DFT results

Calculations on Zr6ZnSn [No. 200] with r2SCAN with the coupling to phonons yield a r2SCAN Sommerfeld coefficient of 31.91 mJ/(mol K²).
With DFT (r2SCAN), we obtain for LiGdSb2 [No. 129] a V/N of 24.9 Å³ per atom.
With DFT (r2SCAN), we obtain for CaAg10Al2(001) [No. 69] an E_surf of 1.00 J m-2.
Calculations on Mg3Te2S [Cc] with r2SCAN+rVV10 yield a highest principal lattice thermal conductivity (LTC) at 300 K from an r2SCAN phonon BTE calculation of 7.68 W/(m K).
With DFT (r2SCAN), we obtain for the (01-11) surface of In2Te [P-3m1] an E_surf of 0.23 J m-2.
With r2SCAN+rVV10, we obtain for CdSiBi2 [No. 122] a G of 18 GPa and a Young modulus of 47 GPa.
With r2SCAN, harmonic, we obtain for Co2Al9 [No. 14] a highest frequency in the r²SCAN phonon dispersion of 456 cm^-1, a lowest cell-doubling phonon frequency (r2SCAN, negative if imaginary) of 78 cm^-1, an upper-to-lower edge frequency ratio of the lowest phonon band gap (r2SCAN, 1 if no gap) of 1.05 and a volumetric heat capacity at 298 K in the harmonic approximation (r2SCAN) of 2.466 MJ/(m³·K).
Calculations on Sc3AlSi2(103) [No. 63] with DFT (r2SCAN) yield a WF of 4.12 eV.
With r2SCAN+rVV10, we obtain for defect chalcopyrite manganese selenogallate (remark: without scattering by spins) a lattice thermal conductivity κ_a at 300 K from r2SCAN BTE calculations of 5.35 W/(m K), a b-axis κ_l at T = 300 K obtained by solving the BTE with the r²SCAN functional of 5.35 W/(m K), a lattice thermal conductivity κ_L in the c direction at 300 K from the phonon BTE with the r2SCAN functional of 7.59 W/(m K), an isotope-pure κ_ph at T = 300 K, averaged over directions (BTE, r2SCAN) of 6.21 W/(m K) and a highest principal lattice thermal conductivity (LTC) at 300 K from an r2SCAN phonon BTE calculation of 7.59 W/(m K).
Calculations on K2NaGaAs2 [No. 72] with r2SCAN+rVV10 yield a K_0 of 26 GPa.
Calculations on Ti(SeO3)2 [No. 14] (temperature: 300) with hybrid DFT (HSE06) yield a κ_L along the highest-κ_L direction (BTE, HSE06, 300 K) of 3.19 W/(m K), a direction-averaged LTC in the isotopically pure limit at 300 K (phonon BTE at the HSE06 level) of 2.48 W/(m K), a Γ_4ph/Γ_total of heat-carrying modes (300 K, BTE, HSE06) of 25.1 %, a cutoff MFP giving half of the total lattice thermal conductivity at 300 K by the BTE with the HSE06 hybrid functional of 8.9 nm, a lattice thermal conductivity along the a axis at 300 K from the Boltzmann transport equation with HSE06 of 3.19 W/(m K) and a lattice contribution to the thermal conductivity along b at 300 K (Boltzmann transport, HSE06 hybrid functional) of 2.01 W/(m K).
With r2SCAN, of the electrons alone, at long wavelengths, we obtain for KC2O2N5 [No. 14] a birefringence of 0.495 and a refraction index of 1.635.